{"formula": "intermetallic HfPd2Zn3", "sg": "P4mm", "xc": "r2SCAN", "spectral extent of optical hyperbolicity [eV]": 0.00, "⟨ε2^inter⟩ (800–2500 nm)": 48}
{"formula": "SrLa2AlO", "sg": "P4/mmm", "xc": "r2SCAN+rVV10", "spectral extent of optical hyperbolicity [eV]": 0.00, "⟨ε2^inter⟩ (800–2500 nm)": 26}
{"formula": "Ca2Pt4GeSi3", "sg": "P-4m2", "xc": "r2SCAN", "spectral extent of optical hyperbolicity [eV]": 0.17, "⟨ε2^inter⟩ (800–2500 nm)": 42}
{"formula": "intermetallic ErZnGa", "sg": "P63mc", "xc": "r2SCAN", "spectral extent of optical hyperbolicity [eV]": 0.09, "⟨ε2^inter⟩ (800–2500 nm)": 20}
{"formula": "intermetallic SrPdZn2Ga", "sg": "Imm2", "xc": "r2SCAN", "spectral extent of optical hyperbolicity [eV]": 0.00, "⟨ε2^inter⟩ (800–2500 nm)": 33}
{"formula": "lanthanum gold indium germanide (La2Au3InGe4)", "sg": "P-4m2", "xc": "r2SCAN", "spectral extent of optical hyperbolicity [eV]": 0.00, "⟨ε2^inter⟩ (800–2500 nm)": 39}
{"formula": "La2PdPtSi4", "sg": "Amm2", "xc": "r2SCAN", "spectral extent of optical hyperbolicity [eV]": 0.00, "⟨ε2^inter⟩ (800–2500 nm)": 26}
{"formula": "intermetallic Ca3ZnGa", "sg": "Cmcm", "xc": "r2SCAN", "spectral extent of optical hyperbolicity [eV]": 0.00, "⟨ε2^inter⟩ (800–2500 nm)": 33}
{"formula": "actinium gold silicide (AcAu3Si)", "sg": "I4mm", "xc": "r2SCAN", "spectral extent of optical hyperbolicity [eV]": 0.00, "⟨ε2^inter⟩ (800–2500 nm)": 32}
{"formula": "In5Sn4Bi2", "sg": "C2/m", "xc": "r2SCAN", "spectral extent of optical hyperbolicity [eV]": 0.00, "⟨ε2^inter⟩ (800–2500 nm)": 96}
{"formula": "intermetallic Sc4Pt3Ga", "sg": "R-3m", "xc": "r2SCAN", "spectral extent of optical hyperbolicity [eV]": 0.00, "⟨ε2^inter⟩ (800–2500 nm)": 32}
{"formula": "Pt2AuAl4", "sg": "C2/m", "xc": "r2SCAN", "spectral extent of optical hyperbolicity [eV]": 0.10, "⟨ε2^inter⟩ (800–2500 nm)": 29}
{"formula": "intermetallic Sc4NiPt2", "sg": "R-3m", "xc": "r2SCAN", "spectral extent of optical hyperbolicity [eV]": 0.00, "⟨ε2^inter⟩ (800–2500 nm)": 32}
{"formula": "intermetallic Sr2Pt3AgGa4", "sg": "P-4m2", "xc": "r2SCAN", "spectral extent of optical hyperbolicity [eV]": 0.00, "⟨ε2^inter⟩ (800–2500 nm)": 44}
{"formula": "Sr6Zn5Al", "sg": "Cmmm", "xc": "r2SCAN", "spectral extent of optical hyperbolicity [eV]": 0.00, "⟨ε2^inter⟩ (800–2500 nm)": 28}
{"formula": "intermetallic Ba2AuGa7", "sg": "P-4m2", "xc": "r2SCAN", "spectral extent of optical hyperbolicity [eV]": 0.00, "⟨ε2^inter⟩ (800–2500 nm)": 32}
{"formula": "intermetallic Y2PdIn8", "sg": "P4/mmm", "xc": "r2SCAN", "spectral extent of optical hyperbolicity [eV]": 0.00, "⟨ε2^inter⟩ (800–2500 nm)": 44}
{"formula": "PdPt2Be3", "sg": "P-3m1", "xc": "r2SCAN", "spectral extent of optical hyperbolicity [eV]": 0.00, "⟨ε2^inter⟩ (800–2500 nm)": 22}
{"formula": "lanthanum platinum tin silicide (La2Pt4SnSi3)", "sg": "P-4m2", "xc": "r2SCAN", "spectral extent of optical hyperbolicity [eV]": 0.00, "⟨ε2^inter⟩ (800–2500 nm)": 29}
{"formula": "lanthanum copper gallium germanide (La2Cu3Ga4Ge)", "sg": "P-4m2", "xc": "r2SCAN", "spectral extent of optical hyperbolicity [eV]": 0.00, "⟨ε2^inter⟩ (800–2500 nm)": 33}
{"formula": "intermetallic Y5NiCu4", "sg": "P4/mmm", "xc": "r2SCAN", "spectral extent of optical hyperbolicity [eV]": 0.00, "⟨ε2^inter⟩ (800–2500 nm)": 27}
{"formula": "V12Co3Ni", "sg": "Pmmm", "xc": "r2SCAN", "spectral extent of optical hyperbolicity [eV]": 0.00, "⟨ε2^inter⟩ (800–2500 nm)": 72}
{"formula": "Ca2Pd4AuSn3", "sg": "P-4m2", "xc": "r2SCAN", "spectral extent of optical hyperbolicity [eV]": 0.00, "⟨ε2^inter⟩ (800–2500 nm)": 36}
{"formula": "intermetallic AgBi3", "sg": "Imm2", "xc": "r2SCAN+rVV10", "spectral extent of optical hyperbolicity [eV]": 0.00, "⟨ε2^inter⟩ (800–2500 nm)": 56}